| formula | space group | system | theory | remark | valence band maximum below the vacuum level [eV] |
|---|---|---|---|---|---|
| Ti₂HfMg₃N₆ | C2/m, #12 | (010) facet, 9.2 Å film | DFT-r2SCAN | - | 4.53 |
| calcium nitride | P-3m1, #164 | (11-20) facet, 9.6 Å film | DFT-PBEsol | - | 2.92 |
| NaICl₂ | P6₃/mmc, #194 | (10-10) facet, 11.4 Å film | DFT-HSE06 | - | 6.82 |
| CoBaF₆ | R-3m, #166 | (11-20) facet, 3.6 Å film | DFT-r2SCAN | - | 8.38 |
| TaLa₂N₃O | Immm, #71 | (100) facet, 9.9 Å film | HISS | - | 3.64 |
| MgHg4SeTe4 | Imm2 | (100) surface, 9.1 Å film | HISS | - | 5.69 |
| HfSn₂F₈ | - | ultrathin sheet | DFT-HSE06 | - | 7.24 |
| CaZnAsCl | - | sheet | DFT-PBEsol | - | 4.88 |
| AgScSe₂ | P2₁2₁2₁, #19 | (100) facet, 9.9 Å film | DFT-PBEsol | - | 5.25 |
| Sr₃SiCl₂ | Immm, #71 | (010) facet, 13.2 Å film | DFT (LDA) | - | 2.25 |
| CdPb₃S₄ | Imm2, #44 | (100) facet, 10.1 Å film | optB88-vdW | - | 5.03 |
| In4P3As | P3m1 | (11-20) surface, 6.3 Å film | DFT-PBEsol | - | 5.44 |
| BaGeAs₂ | I-42d, #122 | (110) facet, 15.8 Å film | N12-SX | - | 3.75 |
| Zn₂BeSeTe₂ | P3m1, #156 | (11-20) facet, 8.2 Å film | DFT-r2SCAN | - | 5.71 |
| SnPb₂S₃ | - | thin (100)-oriented layer, about 8 Å thick ({110} on the underlying cubic axes), with Cd for the outermost Pb | vdW-DF3-opt1 | - | 5.23 |
| Cd₂Mg₂S₃Se | Cm, #8 | (010) facet, 8.2 Å film | sX-LDA | - | 6.78 |
| SrMn2F6 | C2/m | (010) surface, 6.1 Å film | HSEsol | not the ground state | 6.03 |
| Al₂GaAsSb₂ | I-4m2, #119 | (100) facet, 4.2 Å film | TASK | - | 5.21 |
| CsZnInP2 | C2/m | (100) surface, 13.3 Å film | DFT (LDA) | - | 3.77 |
| ZrWMoS6 | - | sheet | mBEEF | - | 6.55 |
| anti-K2NiF4-type K₄OBr₂ | - | (100) facet, 7.7 Å film | PBEsol+D3 | - | 2.19 |
| CaCu2S2 | P-3m1 | (11-20) surface, 11.5 Å film | DFT-r2SCAN | - | 4.00 |
| Hf3S2Se2Te2 | C2 | sheet, 1 layer | vdW-DF | - | 5.35 |
| NbO2I | Pnma | sheet, 1 layer | DFT (LDA) | - | 5.84 |
| barite-type TlO₄Cl | - | (001) facet, 7.5 Å film | DFT-r2SCAN | - | 7.67 |
| zinc metasilicate | R3m, #160 | (11-20) facet, 7.8 Å film | DFT-r2SCAN | - | 7.32 |
| CdPb₄S₅ | I4/m, #87 | (100) facet, 9.2 Å film | HISS | - | 5.05 |
| W₂Se₃Te | P2/m, #10 | ultrathin sheet, 1 layer | TASK | doubtful | 5.23 |
| CsH₂N | P2₁/m, #11 | (010) facet, 10.4 Å film | DFT (LDA) | - | 2.94 |
| Zn₂Hg₂S₃Te | P3m1, #156 | (11-20) facet, 10.1 Å film | DFT-r2SCAN | - | 5.23 |
| Zn₃HgSTe₃ | Amm2, #38 | (010) facet, 12.7 Å film | DFT-PBEsol | - | 5.14 |
| BaCs₂I₄ | C2/m, #12 | (010) facet, 10.1 Å film | DFT-HSE06 | - | 6.49 |